When a parallel bilayer of GaSe-type AlSe on GaSe in AbbA CaaC stacking (stacking sequence read from the bottom up, capital letters denote anions, lattice-matched by strain) is calculated with DFT (LDA) (remark: not checked against measurements), the energy relative to AbbA BccB stacking is -0.94 meV per unit cell, the interlayer spacing between the facing atomic planes is 3.136 Å, the electrostatic potential step (vacuum above minus below) is 60.5 mV, the interlayer shear mode of rigid layers is 14.8 cm-1 and the interlayer breathing mode of rigid layers is 26.9 cm-1.

When a bilayer of GaSe-type Ga2SeTe (Te-Ga-Ga-Se from the bottom) on GaSe-type Ga2SeTe (Se-Ga-Ga-Te from the bottom) in AbbA AbbA stacking (registry given bottom first, anions in caps) is calculated with r2SCAN+rVV10 (remark: not checked against measurements), the energy relative to AbbA BccB stacking is 73.00 meV per unit cell and the interlayer spacing between the facing atomic planes is 4.294 Å.